Relaxed structures from a DFT study of Tl on Si's site at the 30° Shockley partial in Si (Fd-3m)

They can include metastable forms and reference structures, such as a clean host or a free molecule. Learned potentials proposed many of the starting structures, and made any amorphous part.

The defect in the dipole's cell (Si575Tl, net moment 1 μB), relaxed in r2SCAN:
576
Lattice="20.5541 -18.8822 0.9265 19.5229 18.8822 -0.7957 0 0 15.3992" pbc="T T T"
Si 11.991 9.028 -0.324
Si 27.567 9.825 -0.258
Si 16.501 5.887 -0.154
Si 25.384 6.668 -0.167
Si 25.363 9.018 -0.181
Si 14.232 9.809 -0.21
Si 14.255 12.178 -0.196
Si 16.552 3.531 -0.086
Si 23.229 3.528 -0.065
Si 23.174 5.881 -0.121
Si 18.726 6.667 -0.124
Si 18.706 9.024 -0.142
Si 20.93 9.806 -0.135
Si 20.938 12.163 -0.11
Si 23.158 12.948 -0.133
Si 16.496 12.957 -0.125
Si 16.553 15.32 -0.054
Si 23.193 15.305 -0.069
Si 21.021 2.74 -0.044
Si 18.798 16.109 -0.025
Si 12.38 -0.411 0.14
Si 18.914 -0.398 0.083
Si 14.552 0.389 0.068
Si 21.119 0.386 0.065
Si 12.422 -2.778 0.266
Si 25.759 -2.75 0.253
Si 28.059 -6.699 0.397
Si 10.287 -6.035 0.438
Si 10.284 -3.726 0.436
Si 30.269 -3.526 0.424
Si 30.283 -5.894 0.493
Si 8.048 -6.726 0.558
Si 32.533 -2.915 0.72
Si 5.877 -2.773 0.67
Si 5.955 -0.393 0.846
Si 3.791 0.409 0.937
Si 39.551 -0.405 1.065
Si 37.36 0.407 1.113
Tl 32.761 -0.404 1.203
Si 4.066 2.763 1.16
Si 6.334 3.528 1.241
Si 6.376 5.891 1.317
Si 33.125 3.589 1.446
Si 33.136 5.934 1.489
Si 8.626 6.643 1.516
Si 28.702 6.717 1.622
Si 28.688 9.055 1.638
Si 10.873 9.835 1.575
Si 9.188 -0.625 1.716
Si 10.951 2.693 1.678
Si 30.903 2.878 1.696
Si 13.137 5.879 1.677
Si 26.508 5.893 1.747
Si 15.357 9.029 1.729
Si 13.175 3.516 1.76
Si 26.552 3.539 1.802
Si 19.844 5.88 1.81
Si 15.368 6.667 1.754
Si 22.061 6.663 1.804
Si 22.038 9.016 1.787
Si 17.588 9.811 1.778
Si 24.254 9.798 1.753
Si 24.254 12.147 1.774
Si 17.604 12.172 1.802
Si 19.834 12.954 1.823
Si 24.479 0.387 1.949
Si 17.681 2.743 1.862
Si 24.353 2.742 1.861
Si 19.899 3.526 1.87
Si 19.885 15.312 1.892
Si 22.112 16.106 1.879
Si 15.598 -0.4 2.041
Si 22.273 -0.401 1.981
Si 28.783 -0.385 1.983
Si 11.247 0.367 2.036
Si 17.802 0.391 2.005
Si 17.966 -16.105 2.096
Si 20.193 -15.316 2.077
Si 20.178 -3.535 2.113
Si 15.725 -2.753 2.128
Si 22.395 -2.754 2.119
Si 20.243 -12.958 2.152
Si 15.822 -12.156 2.208
Si 22.472 -12.178 2.167
Si 15.821 -9.807 2.232
Si 22.486 -9.819 2.197
Si 18.038 -9.024 2.193
Si 24.717 -9.044 2.242
Si 18.015 -6.671 2.18
Si 24.704 -6.681 2.223
Si 13.57 -5.905 2.244
Si 20.232 -5.89 2.17
Si 13.527 -3.552 2.192
Si 26.9 -3.534 2.22
Si 26.934 -5.898 2.298
Si 9.169 -2.884 2.327
Si 29.124 -2.713 2.294
Si 29.197 -9.858 2.4
Si 11.387 -9.064 2.354
Si 11.375 -6.726 2.373
Si 30.767 0.663 2.443
Si 31.441 -6.666 2.455
Si 6.942 -5.957 2.501
Si 6.961 -3.618 2.544
Si 33.692 -5.907 2.648
Si 33.719 -3.535 2.695
Si 7.259 0.364 2.694
Si 35.986 -2.76 2.793
Si 2.721 -0.407 2.854
Si 0.533 0.401 2.906
Si 36.264 -0.403 3.026
Si 7.479 2.705 3.148
Si 34.155 0.515 3.257
Si 34.222 2.848 3.367
Si 32.029 6.719 3.432
Si 9.749 3.431 3.534
Si 9.754 5.822 3.475
Si 11.992 9.026 3.527
Si 29.79 3.735 3.579
Si 29.785 6.041 3.566
Si 11.989 6.646 3.575
Si 14.23 9.811 3.642
Si 27.582 9.811 3.59
Si 14.319 2.736 3.726
Si 27.655 2.764 3.731
Si 16.496 5.883 3.696
Si 23.184 5.881 3.726
Si 18.722 6.666 3.726
Si 25.395 6.672 3.679
Si 18.706 9.023 3.705
Si 25.369 9.022 3.667
Si 20.931 9.807 3.713
Si 14.25 12.18 3.66
Si 20.944 12.165 3.736
Si 23.167 12.95 3.714
Si 16.49 12.961 3.726
Si 21.028 2.741 3.804
Si 16.545 3.525 3.766
Si 23.237 3.526 3.782
Si 16.535 15.324 3.794
Si 23.215 15.308 3.774
Si 18.781 16.108 3.827
Si 18.957 -0.396 3.92
Si 25.498 -0.404 3.936
Si 14.44 0.386 3.948
Si 21.16 0.388 3.903
Si 27.663 0.394 3.879
Si 21.279 -16.113 3.994
Si 23.521 -15.321 4.019
Si 19.057 -2.75 4.028
Si 12.228 -0.429 4.046
Si 16.908 -15.277 4.051
Si 23.577 -12.962 4.095
Si 16.931 -12.93 4.117
Si 19.148 -12.156 4.086
Si 19.15 -9.804 4.116
Si 21.372 -9.028 4.119
Si 21.349 -6.673 4.104
Si 16.903 -5.89 4.106
Si 23.573 -5.898 4.132
Si 16.849 -3.538 4.053
Si 23.522 -3.543 4.067
Si 12.415 -2.775 4.123
Si 25.74 -2.75 4.108
Si 25.819 -12.188 4.159
Si 12.509 -9.832 4.249
Si 25.843 -9.821 4.181
Si 14.713 -9.026 4.168
Si 14.693 -6.678 4.157
Si 28.09 -6.661 4.249
Si 28.083 -9.041 4.296
Si 10.244 -5.915 4.294
Si 30.328 -5.837 4.343
Si 10.225 -3.554 4.299
Si 30.34 -3.445 4.281
Si 8.045 -6.726 4.408
Si 5.919 -2.793 4.511
Si 32.623 -2.71 4.627
Si 6.136 -0.431 4.632
Si 3.93 0.391 4.738
Si 30.9 0.643 4.835
Si 39.497 -0.407 4.947
Si 37.303 0.402 5.008
Si 4.086 2.755 4.999
Si 32.968 -0.378 5.053
Si 6.349 3.519 5.074
Si 6.387 5.887 5.158
Si 33.127 3.659 5.296
Si 33.136 5.985 5.349
Si 30.928 2.904 5.424
Si 8.632 6.645 5.36
Si 10.874 9.843 5.423
Si 10.924 2.679 5.543
Si 13.129 5.867 5.53
Si 28.692 6.732 5.526
Si 28.685 9.066 5.516
Si 13.16 3.499 5.614
Si 26.499 5.899 5.605
Si 15.363 6.658 5.604
Si 22.063 6.662 5.649
Si 15.356 9.021 5.575
Si 22.038 9.015 5.634
Si 17.589 9.807 5.625
Si 24.254 9.796 5.602
Si 24.25 12.144 5.627
Si 17.608 12.167 5.646
Si 28.952 -0.359 5.738
Si 17.687 2.743 5.707
Si 24.344 2.744 5.72
Si 19.902 3.527 5.717
Si 26.542 3.546 5.653
Si 19.847 5.881 5.656
Si 19.84 12.952 5.668
Si 19.892 15.31 5.731
Si 22.122 16.107 5.717
Si 15.633 -0.4 5.846
Si 17.829 0.391 5.825
Si 20.187 -15.315 5.935
Si 22.236 -0.402 5.866
Si 24.427 0.391 5.854
Si 17.96 -16.111 5.959
Si 20.238 -12.957 6.005
Si 22.468 -12.172 6.02
Si 22.487 -9.813 6.047
Si 18.04 -9.019 6.046
Si 18.013 -6.668 6.035
Si 20.23 -5.889 6.023
Si 13.534 -3.555 6.041
Si 20.174 -3.535 5.967
Si 15.731 -2.754 5.97
Si 22.389 -2.755 5.974
Si 11.093 0.347 5.986
Si 15.83 -12.141 6.058
Si 15.825 -9.796 6.085
Si 24.721 -9.034 6.094
Si 24.713 -6.672 6.071
Si 13.575 -5.907 6.087
Si 26.947 -5.882 6.145
Si 26.913 -3.514 6.065
Si 29.149 -2.693 6.136
Si 29.202 -9.854 6.247
Si 11.387 -9.065 6.18
Si 11.378 -6.729 6.174
Si 31.444 -6.655 6.308
Si 9.144 -2.875 6.305
Si 6.936 -5.96 6.355
Si 6.944 -3.623 6.422
Si 33.689 -5.893 6.501
Si 33.725 -3.521 6.571
Si 2.784 -0.407 6.648
Si 7.098 0.394 6.644
Si 35.99 -2.76 6.66
Si 0.593 0.4 6.711
Si 36.153 -0.395 6.919
Si 9.146 -0.622 6.958
Si 7.451 2.723 7.017
Si 33.945 0.428 7.052
Si 34.162 2.79 7.184
Si 9.747 5.829 7.327
Si 32.024 6.737 7.293
Si 9.735 3.441 7.389
Si 29.844 3.569 7.419
Si 29.825 5.925 7.411
Si 11.985 6.648 7.423
Si 11.993 9.028 7.373
Si 27.565 9.829 7.445
Si 16.503 5.883 7.542
Si 25.383 6.67 7.534
Si 25.362 9.02 7.52
Si 14.233 9.809 7.485
Si 14.258 12.178 7.499
Si 14.333 2.735 7.572
Si 27.658 2.769 7.575
Si 16.553 3.528 7.612
Si 23.227 3.53 7.637
Si 23.173 5.883 7.58
Si 18.727 6.667 7.574
Si 18.708 9.024 7.554
Si 20.932 9.805 7.562
Si 20.94 12.162 7.586
Si 23.16 12.947 7.565
Si 16.501 12.953 7.571
Si 16.559 15.313 7.639
Si 23.194 15.303 7.627
Si 25.622 -0.396 7.75
Si 27.829 0.421 7.669
Si 21.019 2.741 7.657
Si 18.803 16.106 7.671
Si 21.295 -16.115 7.837
Si 12.382 -0.412 7.839
Si 18.911 -0.397 7.786
Si 14.553 0.388 7.767
Si 21.113 0.387 7.771
Si 16.865 -15.312 7.903
Si 23.534 -15.323 7.858
Si 23.584 -12.964 7.938
Si 19.133 -12.171 7.938
Si 16.839 -3.535 7.905
Si 23.53 -3.536 7.915
Si 19.047 -2.75 7.88
Si 16.911 -12.954 7.968
Si 25.826 -12.194 8.003
Si 19.146 -9.813 7.966
Si 25.845 -9.825 8.028
Si 14.707 -9.026 8.021
Si 21.37 -9.031 7.969
Si 14.682 -6.678 8.012
Si 21.354 -6.674 7.953
Si 16.892 -5.888 7.959
Si 23.58 -5.894 7.98
Si 12.422 -2.779 7.966
Si 25.755 -2.747 7.955
Si 12.491 -9.804 8.107
Si 28.084 -9.042 8.144
Si 28.087 -6.661 8.099
Si 10.287 -6.034 8.138
Si 10.284 -3.727 8.136
Si 30.326 -3.446 8.139
Si 30.322 -5.838 8.196
Si 8.047 -6.723 8.259
Si 5.879 -2.775 8.367
Si 32.599 -2.715 8.504
Si 5.961 -0.394 8.539
Si 3.801 0.409 8.628
Si 39.562 -0.409 8.754
Si 37.373 0.397 8.8
Si 4.069 2.764 8.858
Si 6.336 3.529 8.939
Si 32.816 -0.375 8.971
Si 6.379 5.893 9.015
Si 33.117 3.615 9.148
Si 33.134 5.954 9.191
Si 8.628 6.646 9.214
Si 28.697 6.726 9.331
Si 28.686 9.063 9.344
Si 10.876 9.837 9.271
Si 9.188 -0.625 9.414
Si 10.951 2.692 9.377
Si 30.91 2.878 9.376
Si 13.137 5.876 9.374
Si 26.504 5.898 9.45
Si 15.37 6.66 9.449
Si 15.361 9.019 9.419
Si 13.175 3.514 9.458
Si 26.549 3.544 9.505
Si 19.843 5.882 9.51
Si 22.06 6.664 9.504
Si 22.037 9.017 9.487
Si 17.591 9.807 9.475
Si 24.253 9.799 9.453
Si 24.253 12.148 9.474
Si 17.609 12.166 9.498
Si 19.839 12.95 9.52
Si 17.681 2.744 9.563
Si 24.351 2.745 9.563
Si 19.898 3.527 9.571
Si 19.889 15.307 9.589
Si 22.116 16.104 9.576
Si 15.596 -0.399 9.743
Si 22.27 -0.401 9.686
Si 28.831 -0.377 9.664
Si 11.248 0.366 9.735
Si 17.8 0.392 9.707
Si 24.474 0.39 9.656
Si 17.97 -16.116 9.794
Si 20.194 -15.318 9.776
Si 20.176 -3.535 9.813
Si 15.725 -2.752 9.829
Si 22.393 -2.754 9.819
Si 20.242 -12.961 9.85
Si 15.823 -12.154 9.909
Si 22.472 -12.178 9.866
Si 15.822 -9.805 9.933
Si 22.487 -9.819 9.896
Si 18.038 -9.024 9.893
Si 24.719 -9.041 9.942
Si 18.014 -6.671 9.88
Si 24.707 -6.679 9.92
Si 13.569 -5.902 9.946
Si 20.231 -5.889 9.869
Si 13.527 -3.55 9.893
Si 26.901 -3.529 9.918
Si 26.939 -5.892 9.997
Si 9.169 -2.884 10.027
Si 29.125 -2.707 9.997
Si 30.895 0.614 9.975
Si 29.201 -9.854 10.097
Si 11.384 -9.056 10.059
Si 11.373 -6.72 10.077
Si 31.45 -6.663 10.153
Si 6.941 -5.955 10.203
Si 6.96 -3.617 10.245
Si 33.701 -5.911 10.341
Si 33.748 -3.545 10.407
Si 7.258 0.364 10.393
Si 36.016 -2.775 10.498
Si 2.739 -0.409 10.543
Si 0.557 0.399 10.587
Si 36.304 -0.42 10.715
Si 34.139 0.383 10.79
Si 7.479 2.704 10.847
Si 34.206 2.762 11.015
Si 32.028 6.721 11.134
Si 9.749 3.429 11.233
Si 9.753 5.82 11.172
Si 11.992 9.022 11.223
Si 29.799 3.713 11.271
Si 29.79 6.023 11.261
Si 11.988 6.643 11.272
Si 14.235 9.793 11.331
Si 27.58 9.813 11.295
Si 14.261 12.154 11.341
Si 14.319 2.736 11.426
Si 27.659 2.766 11.431
Si 16.495 5.883 11.396
Si 23.182 5.882 11.428
Si 18.721 6.666 11.426
Si 25.393 6.675 11.381
Si 18.706 9.024 11.406
Si 25.367 9.024 11.369
Si 20.93 9.807 11.414
Si 20.944 12.165 11.438
Si 16.496 12.947 11.425
Si 23.167 12.95 11.415
Si 21.028 2.742 11.505
Si 16.545 3.526 11.466
Si 23.236 3.528 11.484
Si 16.549 15.308 11.5
Si 23.215 15.308 11.475
Si 18.792 16.102 11.526
Si 18.955 -0.396 11.622
Si 25.529 -0.401 11.626
Si 14.438 0.386 11.649
Si 21.159 0.389 11.606
Si 27.705 0.398 11.566
Si 21.284 -16.115 11.691
Si 16.888 -15.314 11.744
Si 23.524 -15.321 11.716
Si 19.056 -2.749 11.728
Si 12.226 -0.428 11.746
Si 16.92 -12.957 11.814
Si 23.578 -12.962 11.793
Si 19.138 -12.171 11.784
Si 19.145 -9.814 11.814
Si 21.368 -9.034 11.817
Si 21.348 -6.677 11.802
Si 16.902 -5.89 11.806
Si 23.573 -5.9 11.829
Si 16.848 -3.538 11.753
Si 23.52 -3.543 11.765
Si 12.415 -2.774 11.824
Si 25.739 -2.75 11.805
Si 25.82 -12.189 11.857
Si 25.843 -9.822 11.88
Si 14.713 -9.026 11.868
Si 14.692 -6.677 11.858
Si 28.09 -6.665 11.946
Si 12.508 -9.83 11.951
Si 28.083 -9.044 11.994
Si 10.243 -5.912 11.998
Si 30.329 -5.847 12.04
Si 10.224 -3.552 12.001
Si 30.345 -3.458 11.977
Si 8.044 -6.723 12.111
Si 5.918 -2.792 12.211
Si 32.635 -2.741 12.326
Si 6.135 -0.431 12.334
Si 3.928 0.39 12.44
Si 30.956 0.601 12.437
Si 39.538 -0.413 12.625
Si 33.023 -0.41 12.679
Si 37.363 0.396 12.676
Si 4.085 2.753 12.698
Si 6.348 3.516 12.773
Si 6.385 5.883 12.856
Si 33.14 3.615 12.962
Si 33.142 5.953 13.033
Si 30.944 2.854 13.1
Si 8.631 6.639 13.058
Si 10.872 9.831 13.12
Si 10.923 2.679 13.243
Si 13.127 5.868 13.23
Si 28.7 6.719 13.223
Si 28.688 9.057 13.214
Si 13.159 3.5 13.314
Si 26.502 5.898 13.304
Si 15.362 6.659 13.305
Si 15.355 9.022 13.276
Si 22.037 9.016 13.335
Si 17.588 9.806 13.327
Si 24.252 9.797 13.303
Si 24.249 12.145 13.329
Si 29.003 -0.368 13.416
Si 17.685 2.745 13.408
Si 24.348 2.743 13.419
Si 19.901 3.528 13.417
Si 26.546 3.545 13.353
Si 19.845 5.882 13.357
Si 22.062 6.663 13.35
Si 17.608 12.166 13.35
Si 19.839 12.952 13.37
Si 19.893 15.31 13.436
Si 22.122 16.107 13.419
Si 15.632 -0.4 13.546
Si 17.827 0.393 13.526
Si 24.446 0.389 13.545
Si 20.191 -15.315 13.63
Si 22.248 -0.403 13.561
Si 17.968 -16.116 13.65
Si 20.24 -12.958 13.702
Si 22.468 -12.174 13.718
Si 22.486 -9.815 13.745
Si 18.039 -9.023 13.745
Si 18.013 -6.671 13.734
Si 20.23 -5.89 13.722
Si 13.533 -3.555 13.741
Si 20.175 -3.536 13.666
Si 15.73 -2.754 13.67
Si 22.391 -2.755 13.673
Si 11.09 0.348 13.686
Si 15.829 -12.152 13.753
Si 15.824 -9.804 13.782
Si 24.718 -9.039 13.792
Si 24.709 -6.675 13.768
Si 13.575 -5.907 13.787
Si 26.942 -5.89 13.841
Si 26.908 -3.521 13.759
Si 29.143 -2.711 13.824
Si 29.198 -9.862 13.945
Si 11.388 -9.068 13.881
Si 11.378 -6.731 13.876
Si 31.439 -6.671 14.005
Si 9.143 -2.873 14.006
Si 6.935 -5.958 14.057
Si 6.942 -3.622 14.124
Si 33.7 -5.943 14.177
Si 33.741 -3.59 14.242
Si 7.093 0.393 14.348
Si 35.993 -2.771 14.355
Si 2.781 -0.405 14.353
Si 0.588 0.397 14.415
Si 36.244 -0.408 14.572
Si 34.097 0.45 14.588
Si 9.143 -0.621 14.66
Si 7.449 2.723 14.718
Si 34.19 2.794 14.863
Si 9.746 5.828 15.028
Si 32.033 6.713 14.983
Si 9.733 3.44 15.09
Si 29.859 3.535 15.108
Si 29.835 5.899 15.103
Si 11.984 6.648 15.125
Si 14.332 2.736 15.272
Si 27.665 2.762 15.272
Si 25.641 -0.399 15.441
Si 27.856 0.417 15.352
Si 21.29 -16.117 15.536
Si 16.879 -15.3 15.593
Si 23.53 -15.328 15.558
Si 23.578 -12.97 15.637
Si 19.14 -12.165 15.636
Si 16.84 -3.537 15.604
Si 23.532 -3.536 15.614
Si 19.048 -2.751 15.579
Si 16.92 -12.946 15.666
Si 25.819 -12.205 15.702
Si 19.149 -9.81 15.665
Si 25.833 -9.841 15.727
Si 14.707 -9.032 15.718
Si 21.373 -9.029 15.668
Si 14.682 -6.682 15.71
Si 21.355 -6.673 15.652
Si 16.892 -5.89 15.657
Si 23.581 -5.894 15.679
Si 12.495 -9.821 15.802
Si 28.068 -9.069 15.844
